At the DFT (r2SCAN) level, the four-layer ABAB-stacked (hexagonal) inclusion on (111) in Au (space group Fm-3m) (both interfaces combined) (remark: rough) shows an expansion normal to the fault plane of 0.08 angstrom.

At the HISS level, F on O's site in amorphous In-Ga-Zn oxide (In:Ga:Zn = 1:1:2) (Fermi level at the conduction band minimum, against ½F2 and ½O2) (remark: a learned potential made the glass; not checked against measurements) shows a standard deviation of the defect formation energy across sites (q = +1) of 0.28 eV.

According to rev-vdW-DF2, the reaction SiH3OC(CH3)(CHC(CH3)(O))* → SiH2OC(CH3)(CHC(CH3)(O))* + H* on Mo(321) (remark: this method missed its lab check; a lower, chelated state may have been missed; it probably has a faster way to split) has an activation energy from the adsorbed reactant of 0.19 eV.

According to r2SCAN on r2SCAN+rVV10 geometries, the reaction Ca-O + H2O → Ca-OH + H-O of one molecule with one Ca-O bond in a-CaMgSi2O6 (mean of representative bonds, n = 2) (remark: barely checked against measurements; a learned potential made the glass; probably about 0.2 eV too low, to judge by coupled cluster on molecules; the search is unsure in glasses with a metal; many such bonds gave no path; the molecule may have easier ways to react; at some sites the attacked bond doesn't fully break) has a relative TS energy ΔE_TS (w.r.t. the gas-phase reactant and guest-free glass) of 1.29 eV.

According to r2SCAN-D4//ωB97X-D3(BJ), O atom loss from gaseous MoO2(NH2) to form MoO(NH2) (remark: not checked against measurements) has a BDE(0 K) of 6.78 eV.

At the r2SCAN+rVV10 level, wurtzite Al0.75Sc0.25N alloyed with Lu at 4.17% of the cation sites (fully relaxed Al34Sc12Lu2N48 supercell, one special quasi-random structure) (remark: this method missed its lab check) shows a thickness-mode electromechanical coupling coefficient kt² of 16.4 %.

At the PBEsol on HSE06 geometries level, a zinc–oxygen divacancy (Va_Zn–Va_O) in indium gallium zinc oxide InGaZnO4 (space group P2/m) (Ga and Zn ordered in rows, charge +1, spin 1/2, on the O site with 2 Ga and 2 Zn at a mean 1.99 Å, about C1 symmetry, nucleus: In with 6 O at 2.12 to 2.23 Å, 2.22 Å from the atom with the most spin) shows a NQCC of ¹¹⁵In of 174 MHz and a net unpaired spin inside the atomic Voronoi polyhedron of -0.001 electrons.

According to scalar-relativistic r2SCAN, an isolated pair of neutral Ni and Te atoms (lowest electronic state found, positive if the Te end is positive) has a μ(R = 1.3 Å) of -0.24 D, a μ(R = 1.4 Å) of -0.87 D, a μ(R = 1.5 Å) of -1.29 D, a μ(R = 1.6 Å) of -1.59 D, a μ(R = 1.8 Å) of -2.10 D and a μ(R = 2 Å) of -2.60 D.

At the r2SCAN+rVV10 level, the reaction N-AlMeCl* + H → N-AlCl(CH2)* + H2 (hydrogen abstraction by a radical; following N-H* + AlMe2Cl → N-AlMeCl* + CH4; the grafted Al is bonded to one N and one NH2 of the surface) on (10-10) surface of AlN with one NH2 group on each outermost aluminum atom and one hydrogen atom on each outermost nitrogen atom (simulation cell of area 0.93 nm²) shows an E_HOMO (slab, vs. vacuum, after reaction, any gas product removed) of -5.47 eV, a slab LUMO energy relative to vacuum after the reaction step (any gaseous product removed) of -2.73 eV and a Δμ_⊥ per cell after the step vs. the surface before it (positive outward, any gas product removed) of 0.00 e Å.

According to HSE06 + one-dimensional multiphonon theory, Te at the O position in monoclinic Ga2O3 (O site with 3 Ga ligands, mean bond length 1.91 Å, net spin moment 1 μB when the charge is +1 and 0 μB when it is 0) (remark: one charge is never the lowest (negative U); other routes probably dominate; depends on where the coupling is taken; such values missed their lab check badly, and real capture can be far faster) has a direct non-radiative multiphonon capture cross-section for electrons at 300 K, defect initially in charge state +1 of 1e-17 cm², a direct non-radiative multiphonon capture cross-section for electrons at 150 K, defect initially in charge state +1 of 2.9e-18 cm², a direct non-radiative multiphonon capture cross-section for electrons at 450 K, defect initially in charge state +1 of 3e-17 cm², a direct multiphonon electron capture coefficient at 300 K for the defect in charge state +1 of 2.3e-10 cm³/s and an activation energy of the electron capture cross-section near 300 K, charge state +1 of 0.06 eV.

At the DFT (PBEsol) level, antipolar orthorhombic (Pbca) Hf0.5Zr0.5O2 doped with 9.38 cat.% Ce (fully relaxed Zr15Hf14Ce3O64 supercell, one special quasi-random structure) (remark: not checked against measurements) shows a theoretical energy gap (counting any defect levels) of 2.2 eV.

According to DD-PBE0 on HSE06 geometries, interstitial Fe next to interstitial H in diamond cubic Si (space group Fd-3m) (charge +1, spin 1, about Cs symmetry, nucleus: H with 2 Si at 1.64 to 1.72 Å, part of the defect, 3.09 Å from the atom with the most spin) has an A_iso(¹H) of -44.9 MHz, a ¹H anisotropic hyperfine constant b (A∥ = a + 2b) of 2.52 MHz and a net unpaired spin inside the atomic Voronoi polyhedron of -0.043 electrons.

At the transition-state theory on r2SCAN+rVV10 (no better than guessing on published processes) level, the initial uptake of Mo(C6H6)2 after the inhibitor aniline (100 Pa; a full layer wherever it stays) on bare TiN(100) vs. a-Al2O3, σ(OH) = 7.2 nm⁻² (p_precursor = 10 Pa) (remark: this method missed its lab check on sticking probabilities; first steps on ideal surfaces, not a film's selectivity; one patch of a glass that a learned potential made; the slab has a lower form; this approach missed its lab check on selectivity; uptake on TiN(100) is rough) shows an orders of magnitude in uptake-rate ratio, TiN(100) over Al2O3, at 150 °C of -31.5.

At the r2SCAN+rVV10 level, EtOH adsorbed on bare Ni(111) (coverage 1.20 per nm², intact) (remark: this method missed its lab check) shows an adsorption energy (negative if bound) of -0.83 eV.

At the PBE0-D3(BJ) on r2SCAN+rVV10 geometries level, the reaction Si-C + NH3 → Si-NH2 + H-C of one molecule with one Si-C bond in hydrogenated amorphous silicon carbonitride (SiCN:H) with 21% H (modelled as Si46N32C26H28) (at one 1.91 Å bond picked as typical, with the attacked Si bonded to 2 N and 2 C, and the leaving C to 4 Si at angles of 98°, 118° and 137° to the bond) (remark: the same calculation in r2SCAN+rVV10 missed its lab check on reaction energies; the glass is a bond-switching model; other bonds change too; this glass's gap and easiest reactions may be those of defects) shows a ΔE_r with respect to the isolated gas molecule and the empty glass host (exothermic if < 0) of 0.72 eV.

According to ωB97X-D3(BJ), the prereactive complex (MoOF4 + Si(NH2)(OSiH3)3 → MoO(NHSi(OSiH3)3)F3 + HF, gas phase) (singlet; second reactant: a molecular model of an amino group on oxide; surface modeled: silicon oxynitride) has a Mo–F separation for the bond that undergoes scission in the reaction of 1.85 angstrom, a Mayer bond order of the reaction's scissile Mo–F bond of 0.91, a H–N separation for the bond that undergoes scission in the reaction of 1.02 angstrom, a Mayer bond order of the reaction's scissile H–N bond of 0.91, a Mo-N bond distance (bond that forms during the reaction) of 2.41 angstrom and a Mayer bond order (MBO) of the Mo–N bond created during the reaction of 0.40.